Computed values

Calculations on Ga$_{2}$SiS (I$\bar{4}$2d) (uniaxial strain ε = -1% along [100]) with PBEsol yield a lowest zone-centre optic mode frequency (negative when imaginary) of 78.00 cm^-1, a mean clamped-ion dielectric constant of 12.06 and a n$_{avg}$ (long-wavelength limit, mean over directions) of 3.472.
Calculations on BaCrNiAs2 (I-4m2) (+1.2% biaxial strain in the (100) plane) with PBEsol (remark: without LO-TO splitting) yield a maximum zone-center phonon frequency (no LO-TO splitting) of 300 cm^-1.
With PBEsol, we obtain for La2GaSi2 (Immm) (remark: without LO-TO splitting) a maximum zone-center phonon frequency (no LO-TO splitting) of 328 cm^-1.
With LDA, we obtain for Pt$_{2}$PdFe (P4/mmm) (uniaxial strain ε = +0.75% along [110]) a calculated energy gap of 0.0 eV.
With PET-OMAD-S (machine-learned potential), we obtain for PbSnIn$_{7}$ (P312) a formation enthalpy of 0.0 eV/atom.
With AM05, we obtain for LaRbF$_{4}$ (P4/mmm) a calculated energy gap of 6.5 eV.
Calculations on AgSe (C2/m) with r²SCAN yield a D(E) averaged from about 0.4 eV below to about 0.4 eV above E$_{F}$ of 0.368 states/eV per atom.
With r²SCAN, we obtain for CdSb-type ZnAs (remark: without LO-TO splitting) a maximum zone-center phonon frequency (no LO-TO splitting) of 260 cm^-1.